Relaxed structures from a DFT study of a neutral Ge atom on Si's site in clean Si(001)-2×1, strained by −3.0% in its plane

They can include metastable forms and reference structures, such as a clean host or a free molecule. Learned potentials proposed many of the starting structures, and made any amorphous part.

A slab (GeH32Si223), relaxed in r2SCAN+rVV10 with the first 64 atoms held:
256
Lattice="14.9135 0 0 0 14.9135 0 0 0 32.5" pbc="T T F"
H 1.111 1.864 6
H 2.618 1.864 6
H 4.839 1.864 6
H 6.346 1.864 6
H 8.568 1.864 6
H 10.074 1.864 6
H 12.296 1.864 6
H 13.803 1.864 6
H 1.111 5.593 6
H 2.618 5.593 6
H 4.839 5.593 6
H 6.346 5.593 6
H 8.568 5.593 6
H 10.074 5.593 6
H 12.296 5.593 6
H 13.803 5.593 6
H 1.111 9.321 6
H 2.618 9.321 6
H 4.839 9.321 6
H 6.346 9.321 6
H 8.568 9.321 6
H 10.074 9.321 6
H 12.296 9.321 6
H 13.803 9.321 6
H 1.111 13.049 6
H 2.618 13.049 6
H 4.839 13.049 6
H 6.346 13.049 6
H 8.568 13.049 6
H 10.074 13.049 6
H 12.296 13.049 6
H 13.803 13.049 6
Si 0 1.864 6.993
Si 3.728 1.864 6.993
Si 7.457 1.864 6.993
Si 11.185 1.864 6.993
Si 0 5.593 6.993
Si 3.728 5.593 6.993
Si 7.457 5.593 6.993
Si 11.185 5.593 6.993
Si 0 9.321 6.993
Si 3.728 9.321 6.993
Si 7.457 9.321 6.993
Si 11.185 9.321 6.993
Si 0 13.049 6.993
Si 3.728 13.049 6.993
Si 7.457 13.049 6.993
Si 11.185 13.049 6.993
Si 0 0 8.38
Si 3.728 0 8.38
Si 7.457 0 8.38
Si 11.185 0 8.38
Si 0 3.728 8.38
Si 3.728 3.728 8.38
Si 7.457 3.728 8.38
Si 11.185 3.728 8.38
Si 0 7.457 8.38
Si 3.728 7.457 8.38
Si 7.457 7.457 8.38
Si 11.185 7.457 8.38
Si 0 11.185 8.38
Si 3.728 11.185 8.38
Si 7.457 11.185 8.38
Si 11.185 11.185 8.38
Si 1.864 0 9.764
Si 5.593 0 9.772
Si 9.321 0 9.764
Si 13.049 0 9.771
Si 1.864 3.728 9.764
Si 5.592 3.728 9.771
Si 9.321 3.728 9.764
Si 13.049 3.728 9.772
Si 1.864 7.457 9.764
Si 5.593 7.457 9.771
Si 9.321 7.457 9.764
Si 13.049 7.457 9.771
Si 1.864 11.185 9.764
Si 5.592 11.185 9.771
Si 9.321 11.185 9.764
Si 13.049 11.185 9.771
Si 1.864 1.864 11.15
Si 9.321 1.864 11.15
Si 1.865 5.592 11.149
Si 9.321 5.593 11.149
Si 1.864 9.321 11.15
Si 9.321 9.321 11.15
Si 1.865 13.049 11.149
Si 9.321 13.049 11.149
Si 5.593 1.864 11.163
Si 13.049 1.864 11.163
Si 5.593 5.593 11.163
Si 13.049 5.593 11.163
Si 5.593 9.321 11.163
Si 13.049 9.321 11.163
Si 5.593 13.049 11.163
Si 13.049 13.049 11.163
Si 0.008 1.864 12.545
Si 3.721 1.864 12.545
Si 7.465 1.864 12.545
Si 11.177 1.865 12.545
Si 0.008 5.592 12.545
Si 3.721 5.593 12.545
Si 7.465 5.592 12.545
Si 11.177 5.593 12.545
Si 0.008 9.321 12.545
Si 3.721 9.321 12.545
Si 7.465 9.321 12.545
Si 11.177 9.321 12.545
Si 0.008 13.049 12.544
Si 3.721 13.05 12.545
Si 7.465 13.049 12.545
Si 11.177 13.05 12.545
Si 0.009 -0.001 13.933
Si 3.711 0.001 13.935
Si 7.466 0 13.934
Si 11.167 0 13.935
Si 0.018 3.728 13.935
Si 3.72 3.729 13.934
Si 7.475 3.728 13.935
Si 11.176 3.729 13.934
Si 0.009 7.456 13.934
Si 3.711 7.457 13.935
Si 7.466 7.456 13.934
Si 11.167 7.457 13.935
Si 0.018 11.185 13.934
Si 3.72 11.186 13.934
Si 7.475 11.185 13.935
Si 11.176 11.186 13.934
Si 1.859 -0.001 15.349
Si 5.589 0 15.298
Si 13.045 -0.001 15.296
Si 1.87 3.728 15.35
Si 5.598 3.729 15.298
Si 13.054 3.729 15.298
Si 1.859 7.456 15.35
Si 5.588 7.457 15.298
Si 13.044 7.456 15.297
Si 1.87 11.186 15.349
Si 5.598 11.186 15.298
Si 13.054 11.185 15.297
Si 9.315 0 15.35
Si 9.327 3.729 15.351
Si 9.315 7.457 15.351
Si 9.326 11.185 15.351
Si 1.864 1.863 16.748
Si 5.594 1.865 16.678
Si 13.05 1.863 16.676
Si 1.864 5.592 16.75
Si 5.593 5.593 16.678
Si 13.048 5.592 16.678
Si 1.862 9.322 16.747
Si 5.593 9.321 16.677
Si 13.049 9.321 16.676
Si 1.867 13.049 16.75
Si 5.595 13.05 16.678
Si 13.05 13.05 16.676
Si 9.321 1.864 16.75
Si 9.321 5.593 16.751
Si 9.32 9.321 16.75
Si 9.321 13.05 16.75
Si 3.764 1.861 18.101
Si 7.421 1.869 18.105
Si 11.223 1.861 18.102
Si 14.877 1.866 18.101
Si 3.766 5.595 18.103
Si 7.42 5.591 18.104
Si 11.221 5.594 18.105
Si 14.876 5.59 18.102
Si 3.763 9.322 18.1
Si 7.419 9.323 18.104
Si 11.222 9.317 18.102
Si 14.876 9.323 18.101
Si 7.422 13.049 18.105
Si 14.879 13.047 18.101
Si 3.768 13.052 18.104
Si 11.223 13.051 18.102
Si 3.813 0.002 19.498
Si 7.426 0.002 19.491
Si 11.269 -0.001 19.496
Si 14.883 -0.001 19.486
Si 3.76 3.726 19.485
Si 7.377 3.73 19.501
Si 11.217 3.726 19.489
Si 14.831 3.727 19.495
Si 3.805 7.461 19.493
Si 7.421 7.457 19.49
Si 11.264 7.457 19.498
Si 14.876 7.457 19.487
Si 3.764 11.186 19.489
Si 7.376 11.185 19.498
Si 11.221 11.184 19.485
Si 14.834 11.185 19.494
Si 1.89 0.001 20.77
Si 9.348 0.002 20.772
Si 1.84 3.729 20.768
Si 9.299 3.726 20.776
Si 1.883 7.459 20.768
Si 9.341 7.455 20.773
Si 1.842 11.187 20.77
Si 9.302 11.183 20.768
Si 5.63 0.005 20.991
Si 5.555 3.725 20.986
Si 13.015 3.726 20.987
Si 5.62 7.465 20.983
Si 13.081 7.454 20.988
Si 5.56 11.186 20.99
Si 13.018 11.184 20.984
Si 13.087 14.91 20.984
Si 1.869 1.866 22.138
Si 9.328 1.863 22.149
Si 1.85 5.594 22.135
Si 9.328 5.591 22.139
Si 1.864 9.322 22.137
Si 9.323 9.32 22.14
Si 9.325 13.047 22.134
Si 1.866 13.051 22.14
Si 5.6 1.867 22.421
Si 13.056 1.86 22.408
Si 5.551 5.598 22.394
Si 13.044 5.589 22.414
Si 5.595 9.322 22.418
Si 13.05 9.321 22.409
Si 13.053 13.046 22.41
Si 5.595 13.052 22.414
Si 3.638 1.748 23.702
Si 11.107 1.736 23.704
Si 0.098 1.979 23.697
Si 7.558 1.981 23.714
Si 0.085 5.468 23.701
Ge 7.512 5.488 23.736
Si 3.615 5.716 23.698
Si 11.088 5.703 23.702
Si 3.634 9.202 23.701
Si 11.096 9.201 23.7
Si 0.093 9.437 23.698
Si 7.555 9.457 23.705
Si 0.094 12.926 23.702
Si 7.556 12.935 23.695
Si 3.638 13.17 23.702
Si 11.096 13.162 23.696
Si 8.464 -0.001 24.438
Si 2.729 3.728 24.446
Si 0.987 7.451 24.443
Si 2.736 11.187 24.445
Si 10.192 11.183 24.444
Si 0.995 14.909 24.445
Si 10.206 3.712 24.456
Si 8.471 7.492 24.47
Si 3.195 0.001 25.237
Si 0.53 3.723 25.238
Si 3.186 7.458 25.239
Si 10.675 7.456 25.243
Si 0.535 11.18 25.237
Si 7.993 11.2 25.242
Si 10.661 14.903 25.238
Si 8.014 3.695 25.28

A slab (GeH32Si223), relaxed in r2SCAN+rVV10 with the first 64 atoms held:
256
Lattice="14.9135 0 0 0 14.9135 0 0 0 32.5" pbc="T T F"
H 1.111 1.864 6
H 2.618 1.864 6
H 4.839 1.864 6
H 6.346 1.864 6
H 8.568 1.864 6
H 10.074 1.864 6
H 12.296 1.864 6
H 13.803 1.864 6
H 1.111 5.593 6
H 2.618 5.593 6
H 4.839 5.593 6
H 6.346 5.593 6
H 8.568 5.593 6
H 10.074 5.593 6
H 12.296 5.593 6
H 13.803 5.593 6
H 1.111 9.321 6
H 2.618 9.321 6
H 4.839 9.321 6
H 6.346 9.321 6
H 8.568 9.321 6
H 10.074 9.321 6
H 12.296 9.321 6
H 13.803 9.321 6
H 1.111 13.049 6
H 2.618 13.049 6
H 4.839 13.049 6
H 6.346 13.049 6
H 8.568 13.049 6
H 10.074 13.049 6
H 12.296 13.049 6
H 13.803 13.049 6
Si 0 1.864 6.993
Si 3.728 1.864 6.993
Si 7.457 1.864 6.993
Si 11.185 1.864 6.993
Si 0 5.593 6.993
Si 3.728 5.593 6.993
Si 7.457 5.593 6.993
Si 11.185 5.593 6.993
Si 0 9.321 6.993
Si 3.728 9.321 6.993
Si 7.457 9.321 6.993
Si 11.185 9.321 6.993
Si 0 13.049 6.993
Si 3.728 13.049 6.993
Si 7.457 13.049 6.993
Si 11.185 13.049 6.993
Si 0 0 8.38
Si 3.728 0 8.38
Si 7.457 0 8.38
Si 11.185 0 8.38
Si 0 3.728 8.38
Si 3.728 3.728 8.38
Si 7.457 3.728 8.38
Si 11.185 3.728 8.38
Si 0 7.457 8.38
Si 3.728 7.457 8.38
Si 7.457 7.457 8.38
Si 11.185 7.457 8.38
Si 0 11.185 8.38
Si 3.728 11.185 8.38
Si 7.457 11.185 8.38
Si 11.185 11.185 8.38
Si 1.864 0 9.764
Si 5.593 0 9.772
Si 9.321 0 9.764
Si 13.05 0 9.772
Si 1.864 3.728 9.764
Si 5.592 3.729 9.772
Si 9.321 3.728 9.764
Si 13.049 3.728 9.772
Si 1.864 7.457 9.764
Si 5.593 7.457 9.772
Si 9.321 7.457 9.764
Si 13.05 7.457 9.772
Si 1.864 11.185 9.764
Si 5.592 11.185 9.771
Si 9.321 11.185 9.764
Si 13.049 11.185 9.772
Si 1.864 1.864 11.149
Si 9.321 1.864 11.15
Si 1.864 5.593 11.149
Si 9.321 5.593 11.15
Si 1.864 9.321 11.149
Si 9.321 9.321 11.149
Si 1.864 13.049 11.149
Si 9.321 13.049 11.149
Si 5.593 1.864 11.163
Si 13.05 1.864 11.164
Si 5.593 5.593 11.163
Si 13.05 5.593 11.164
Si 5.592 9.321 11.163
Si 13.049 9.321 11.163
Si 5.592 13.049 11.163
Si 13.049 13.049 11.163
Si 0.008 1.864 12.547
Si 3.72 1.864 12.544
Si 7.465 1.864 12.545
Si 11.178 1.864 12.546
Si 0.008 5.593 12.547
Si 3.72 5.593 12.545
Si 7.465 5.593 12.545
Si 11.177 5.593 12.546
Si 0.008 9.321 12.545
Si 3.719 9.321 12.545
Si 7.465 9.321 12.545
Si 11.177 9.321 12.545
Si 0.008 13.049 12.545
Si 3.72 13.05 12.545
Si 7.465 13.049 12.545
Si 11.177 13.05 12.545
Si 3.711 0 13.935
Si 7.467 -0.001 13.935
Si 11.168 0 13.935
Si 0.018 3.728 13.936
Si 3.718 3.729 13.933
Si 7.476 3.728 13.934
Si 11.177 3.729 13.934
Si 0.01 7.457 13.936
Si 3.711 7.458 13.934
Si 7.467 7.457 13.935
Si 11.168 7.458 13.935
Si 0.015 11.185 13.935
Si 3.715 11.186 13.934
Si 7.474 11.185 13.934
Si 11.174 11.186 13.934
Si 0.01 14.912 13.935
Si 5.588 -0.001 15.297
Si 13.046 -0.001 15.298
Si 5.597 3.728 15.294
Si 13.054 3.729 15.3
Si 5.588 7.458 15.297
Si 13.045 7.458 15.299
Si 5.594 11.185 15.294
Si 13.052 11.185 15.298
Si 9.317 -0.001 15.351
Si 1.87 3.728 15.351
Si 9.328 3.728 15.35
Si 1.86 7.458 15.352
Si 9.317 7.458 15.351
Si 1.866 11.186 15.351
Si 9.325 11.185 15.351
Si 1.86 14.912 15.351
Si 1.864 1.863 16.749
Si 5.594 1.865 16.675
Si 9.326 1.864 16.749
Si 13.052 1.862 16.677
Si 5.593 5.591 16.674
Si 9.326 5.593 16.749
Si 13.051 5.594 16.678
Si 5.59 9.323 16.675
Si 13.046 9.322 16.68
Si 5.59 13.047 16.675
Si 13.048 13.048 16.679
Si 1.865 5.593 16.75
Si 1.86 9.322 16.752
Si 9.32 9.322 16.752
Si 1.863 13.049 16.753
Si 9.32 13.048 16.751
Si 3.767 1.859 18.1
Si 7.423 1.866 18.098
Si 11.227 1.861 18.104
Si 14.879 1.867 18.104
Si 3.768 5.595 18.102
Si 7.422 5.593 18.097
Si 11.225 5.596 18.105
Si 14.879 5.591 18.104
Si 3.763 9.325 18.101
Si 7.416 9.327 18.101
Si 11.219 9.319 18.108
Si 14.872 9.322 18.107
Si 3.766 13.046 18.104
Si 7.416 13.044 18.1
Si 11.22 13.05 18.106
Si 14.875 13.05 18.106
Si 11.264 -0.001 19.499
Si 14.873 0.003 19.493
Si 3.762 3.726 19.485
Si 7.392 3.73 19.488
Si 11.234 3.728 19.488
Si 14.835 3.729 19.497
Si 3.8 7.462 19.49
Si 7.417 7.459 19.481
Si 11.259 7.456 19.503
Si 14.867 7.455 19.493
Si 3.77 11.184 19.499
Si 7.377 11.186 19.501
Si 11.218 11.186 19.495
Si 14.836 11.186 19.497
Si 3.806 14.91 19.493
Si 7.42 14.911 19.48
Si 1.885 -0.001 20.769
Si 1.844 3.728 20.773
Si 9.31 3.73 20.766
Si 1.88 7.459 20.767
Si 9.33 7.459 20.772
Si 1.844 11.186 20.773
Si 9.296 11.185 20.779
Si 9.335 14.907 20.765
Si 13.077 0.008 20.998
Si 5.572 3.724 20.969
Si 13.028 3.73 20.996
Si 13.073 7.448 21
Si 5.618 7.47 20.976
Si 5.569 11.184 21.003
Si 13.021 11.186 20.989
Si 5.625 14.904 20.98
Si 1.869 1.862 22.14
Si 9.395 1.86 22.122
Si 1.857 5.596 22.137
Si 9.394 5.594 22.129
Si 1.867 9.32 22.139
Si 9.326 9.32 22.149
Si 1.868 13.051 22.141
Si 9.327 13.05 22.151
Si 5.58 1.863 22.393
Si 13.04 1.869 22.43
Si 5.545 5.594 22.373
Si 13.035 5.588 22.436
Si 5.603 9.315 22.429
Si 13.056 9.322 22.411
Si 13.057 13.05 22.413
Si 5.603 13.054 22.427
Si 7.559 1.846 23.65
Si 3.64 1.741 23.703
Si 11.085 1.859 23.731
Si 0.095 1.981 23.7
Si 0.09 5.47 23.703
Ge 7.512 5.592 23.71
Si 11.081 5.6 23.736
Si 3.623 5.72 23.698
Si 3.637 9.201 23.703
Si 11.105 9.21 23.705
Si 0.098 9.435 23.703
Si 7.562 9.449 23.725
Si 0.098 12.93 23.705
Si 7.559 12.927 23.726
Si 3.639 13.171 23.704
Si 11.107 13.168 23.709
Si 0.995 0.001 24.45
Si 2.743 3.728 24.442
Si 2.739 11.186 24.449
Si 8.666 3.695 24.475
Si 0.993 7.45 24.45
Si 8.573 7.527 24.481
Si 10.201 11.19 24.458
Si 8.564 14.86 24.46
Si 3.198 -0.001 25.245
Si 10.748 0.038 25.218
Si 0.548 3.725 25.236
Si 10.841 3.726 25.184
Si 10.761 7.428 25.222
Si 3.196 7.459 25.245
Si 0.539 11.182 25.239
Si 8.001 11.189 25.253
